Simulation summary

optB86b-vdW gives sodium on the magnesium site (site 1 of 2) in β-magnesium molybdate (1 out of 8) a net μ_spin per cell of 0.999 μ_B and a maximum spin magnetic moment on a single atom of 0.311 μ_B. HSE06 gives a slab cut parallel to the (001) plane of yttrium monosulphide (YS) (~11 Å thick, outermost Y replaced by Gd) a maximum spin magnetic moment on a single atom of 6.925 μ_B. optB88-vdW predicts that AlPt2Y (R-3m) has a mean density of states in a window of roughly ±0.2 eV centred on E_F of 0.475 states/eV per atom and an average v_F of 6.347 10⁵ m/s. HSE06 predicts that the InAu(10-10) surface (P63/mmc) (11.2-Å-thick slab) has a mean density of states in a window of roughly ±0.2 eV centred on E_F of 0.331 states/eV per atom. SG4 gives Sc3SnN2 (P63/mmc) a mean density of states in a window of roughly ±0.4 eV centred on E_F of 0.260 states/eV per atom. PBEsol predicts that silicon on the carbon site in AuIrSr2C (P4/mmm) (1 out of 6) has a mean density of states in a window of roughly ±0.4 eV centred on E_F of 0.375 states/eV per atom. PBEsol gives Zn3Pt (C2/m) a mean density of states in a window of roughly ±0.4 eV centred on E_F of 0.287 states/eV per atom. optB88-vdW gives a sheet of Ti2VSe6 (C2/m) (2 layers) a computed band gap of 0.00 eV. OFR2 predicts that Ge substituting for Al (13-fold site) in Rh2CuAl8 (C2/m) (1 in 24) (remark: doubtful: it includes the strain energy of another functional's geometry) has a substitution energy E_sub of 0.48 eV. rev-vdW-DF2 gives GeSbTe3 (P21/m) a mean density of states in a window of roughly ±0.4 eV centred on E_F of 0.515 states/eV per atom. TM predicts that Po (R-3m) has a mean density of states in a window of roughly ±0.4 eV centred on E_F of 0.610 states/eV per atom. r²SCAN+SOC predicts that lead on the tantalum site in Ta2TiHfGe2 (I4mm) (1 out of 10) has a mean density of states in a window of roughly ±0.4 eV centred on E_F of 0.477 states/eV per atom. PBEsol gives TiTaNbMo6 (Fmm2) a mean density of states in a window of roughly ±0.4 eV centred on E_F of 0.707 states/eV per atom. HSE06 gives the YSr2SbO6(11-20) surface (R-3) (11.7-Å-thick slab) a mean nearest-neighbour (NN) spacing of 2.082 Å, a slab thickness d between the centres of the outermost atoms of 10.73 Å and a minimum interatomic distance of 1.893 Å. MACE-MPA-0 (machine-learned potential) predicts that Ni3CoFe4B4 (Amm2) has an aggregate shear-wave velocity V_S of 3.924 km s⁻¹ and a θ_D from elastic constants of 628.1 K. rev-vdW-DF2 gives Bi substituting for Sn in SnSb2Te4 (R-3m) (1 in 4) a substitution energy E_sub of 0.63 eV.